Computed values

Compound; Space group; Method; Result
hexagonal YFeO3; P63cm, hexagonal; r²SCAN+U; "distance between the nearest iron and oxygen atoms 1.92 Å; distance between the nearest yttrium and oxygen atoms 2.26 Å"
orthorhombic BaYAuSi3; Fmmm, orthorhombic; r²SCAN; "imaginary dielectric function ε2 (interband only) at 0.5 eV 22; imaginary dielectric function ε2 (interband only) at 0.75 eV 14; imaginary dielectric function ε2 (interband only) at 1 eV 8.9; imaginary dielectric function ε2 (interband only) at 1.25 eV 8.0; imaginary dielectric function ε2 (interband only) at 1.5 eV 15; imaginary dielectric function ε2 (interband only) at 2 eV 19"